Simulation summary

the gas-phase insertion ReCl5 + SiCl2 → Re(SiCl3)Cl4 by ωB97X-D3(BJ) (remark: an atom bridges the metal and another atom in the product) => d(Re–Cl) of the broken bond in the product 3.89 Å, MBO of the broken Re–Cl bond in the product 0.03, d(Re–Si) of the new bond in the product 2.43 Å, MBO(Re–Si) for the new bond in the product 0.90, d(Si–Cl) of the new bond in the product 2.01 Å, MBO(Si–Cl) for the new bond in the product 1.29